DFT results

At the HSE level, the (11-20) surface of Y2ZnGa3 (P3m1) (8.7 Å film) shows a density of states N(E) averaged over approximately EF ± 0.2 eV of 0.298 states/eV per atom.
At the GGA-PBEsol level, InNi₂Y(10-10) surface (P6₃/mmc) (11.3 Å film) shows a density of states N(E) averaged over approximately EF ± 0.2 eV of 0.679 states/eV per atom.
According to GGA-PBEsol, NiNbB₂(001) surface (Pnma) (4.1 Å film) has a density of states N(E) averaged over approximately EF ± 0.2 eV of 0.647 states/eV per atom.
According to r²SCAN, vanadium(IV) oxide(101) surface (I4/m) (8.1 Å film) has a density of states N(E) averaged over approximately EF ± 0.2 eV of 0.124 states/eV per atom, a spin polarization P close to the Fermi level of 99.76 % and a highest spin magnetic moment among all atomic sites of 1.486 μ_B.
According to HSE, Co₂Fe₃(101) surface (P4/mmm) (11.0 Å film) has a density of states N(E) averaged over approximately EF ± 0.2 eV of 0.195 states/eV per atom, a spin polarization P close to the Fermi level of -5.49 % and a highest spin magnetic moment among all atomic sites of 3.349 μ_B.
According to LDA, AlCu₃Ti₂(100) surface (Cmmm) (8.3 Å film) has a density of states N(E) averaged over approximately EF ± 0.2 eV of 1.065 states/eV per atom, a spin polarization P close to the Fermi level of 5.54 % and a highest spin magnetic moment among all atomic sites of 0.440 μ_B.
According to HISS, LuCo2Ge2 (I4/mmm) has a density of states N(E) averaged over approximately EF ± 0.2 eV of 0.202 states/eV per atom.
At the GGA-PBEsol level, the (001) surface of Pd6CuAl2 (Fmmm) (12.1 Å film) shows a density of states N(E) averaged over approximately EF ± 0.2 eV of 0.295 states/eV per atom.
At the r²SCAN level, Pb2CGe (R3m) shows a density of states N(E) averaged over approximately EF ± 0.2 eV of 0.225 states/eV per atom and an average vF of 5.654 10⁵ m/s.
According to r²SCAN+SOC, SnAu₂Ba₂As(11-20) surface (P-6m2) (9.2 Å film) has a density of states N(E) averaged over approximately EF ± 0.2 eV of 0.611 states/eV per atom.
At the HSE level, a (110) film of Sr2PdAg (about 13 Å thick) (remark: doubtful) shows a density of states N(E) averaged over approximately EF ± 0.2 eV of 0.431 states/eV per atom.
According to r²SCAN+SOC, SrBaGe₃(001) surface (Cmcm) (4.2 Å film) has a density of states N(E) averaged over approximately EF ± 0.2 eV of 0.574 states/eV per atom.
At the GGA-PBEsol level, Zr8Cu (I4/mmm) shows a density of states N(E) averaged over approximately EF ± 0.2 eV of 1.307 states/eV per atom.
At the v2-sregTM level, the (11-20) surface of ScZrPSe (R3m) (5.5 Å film) shows a density of states N(E) averaged over approximately EF ± 0.2 eV of 0.580 states/eV per atom.
According to GGA-PBEsol, PbPdYb(10-10) surface (P-62m) (6.8 Å film) (remark: doubtful) has a density of states N(E) averaged over approximately EF ± 0.2 eV of 3.454 states/eV per atom.
According to PBEsol+SOC, Rh₂HoB₂C (I4/mmm) (remark: not the ground state) has a density of states N(E) averaged over approximately EF ± 0.2 eV of 0.984 states/eV per atom, a highest spin magnetic moment among all atomic sites of 3.513 μ_B and a magnitude of the largest atomic orbital magnetic moment of 3.919 μ_B.
At the vdW-DF-cx level, MnBa₂O₄(001) surface (I4/mmm) (13.1 Å film) (remark: not the ground state) shows a density of states N(E) averaged over approximately EF ± 0.2 eV of 0.206 states/eV per atom, a spin polarization P close to the Fermi level of 99.84 % and a highest spin magnetic moment among all atomic sites of 2.581 μ_B.
According to TASK, Al₂CuPt₃(110) surface (P4/mmm) (6.0 Å film) (remark: doubtful) has a density of states N(E) averaged over approximately EF ± 0.2 eV of 0.415 states/eV per atom.
At the r²SCAN level, IrBaAs₂(001) surface (Cmcm) (9.0 Å film) shows a density of states N(E) averaged over approximately EF ± 0.2 eV of 0.567 states/eV per atom.
According to r²SCAN, VInSe₂(11-20) surface (P-6m2) (9.8 Å film) has a density of states N(E) averaged over approximately EF ± 0.2 eV of 0.436 states/eV per atom.
At the optB86b-vdW level, Au₃Pd(10-10) surface (P6₃/mmc) (9.8 Å film) shows a density of states N(E) averaged over approximately EF ± 0.2 eV of 0.323 states/eV per atom.
According to GGA-PBEsol, GaZn₂Au₂Sc(11-20) surface (P-3m1) (4.5 Å film) has a density of states N(E) averaged over approximately EF ± 0.2 eV of 0.463 states/eV per atom.
According to HSE06+D3(BJ), an ultrathin sheet of MoTiSe₄ (C2/m) (2 layers) has a density of states N(E) averaged over approximately EF ± 0.2 eV of 0.292 states/eV per atom.
According to HSE12s, AlRhRuSi(110) surface (F-43m) (8.3 Å film) has a density of states N(E) averaged over approximately EF ± 0.2 eV of 0.326 states/eV per atom.